Computed values

We ran optPBE-vdW on AgCuBi2S2Te2 in C2 and found that its hole effective mass (harmonic mean over directions) is 0.725 m_e.

When CaMg2S3 in P-3m1 is calculated with PBEsol+D3(BJ), the hole effective mass (harmonic mean over directions) is 0.498 m_e.

When AgBC4P4 in P-43m is calculated with AM05 (remark: doubtful), the hole effective mass (harmonic mean over directions) is 1.415 m_e.

We ran MS0 on Na2ScSbSe4 in P2/m (remark: doubtful) and found that its hole effective mass (harmonic mean over directions) is 0.376 m_e.

When TiSiO4 in I-4 is calculated with r2SCAN meta-GGA (remark: doubtful), the hole effective mass (harmonic mean over directions) is 1.655 m_e.

We ran WC on Ba2TaNO3 in Cmcm (remark: doubtful) and found that its hole effective mass (harmonic mean over directions) is 0.430 m_e.

We ran DFT (PBEsol) on MgCdAl4O8 in F-43m (remark: doubtful) and found that its hole effective mass (harmonic mean over directions) is 1.067 m_e.

When BiSbSe2Te in P21/m is calculated with r2SCAN+D3(BJ), the hole effective mass (harmonic mean over directions) is 0.344 m_e.

When BeCu2SnSe3S in P1 is calculated with PBEsol+D3(BJ) (remark: doubtful: the gap is so narrow that the bands may be inverted), the hole effective mass (harmonic mean over directions) is 0.209 m_e.

We ran SCAN+rVV10 on HfTiSe4 in Pmn21 and found that its hole effective mass (harmonic mean over directions) is 0.887 m_e.

When Sc2SSeTe in P21/m is calculated with rVV10, the hole effective mass (harmonic mean over directions) is 0.363 m_e, the Hill-averaged shear modulus GH is 18.08 GPa, the VRH Young's modulus is 45.91 GPa and the isotropic Poisson ratio (VRH) is 0.270.

We ran r2SCAN meta-GGA on AgCNSe in Pnnm and found that its hole effective mass (harmonic mean over directions) is 0.696 m_e.

We ran DFT (PBEsol) on K2HgTe2 in I4/mmm and found that its hole effective mass (harmonic mean over directions) is 0.739 m_e and its median optical excitation energy is 4.271 eV.

When In2Ga5P4As3 in Cm is calculated with r2SCAN meta-GGA, the hole effective mass (harmonic mean over directions) is 0.186 m_e.

We ran DFT-LDA on SrCa2MgO4 in Cmmm and found that its hole effective mass (harmonic mean over directions) is 0.832 m_e.

When LiCa2SbO in P4/mmm is calculated with DFT (PBEsol) (remark: doubtful: the gap is so narrow that the bands may be inverted), the hole effective mass (harmonic mean over directions) is 0.073 m_e.